DFT results

compound  space group  case  method  calculated E$_{g}$^dir − E$_{g}$ (with SOC) [eV]
ZnTe  -  gap: HSE06, wavelength: 589, thickness: 500  HSE06 (with PBE's spin-orbit coupling added)  0.00
Lu$_{2}$AgAuTe$_{4}$  P2$_{1}$  gap: HSE06, wavelength: 589, thickness: 500  HSE06 (with PBE's spin-orbit coupling added)  0.00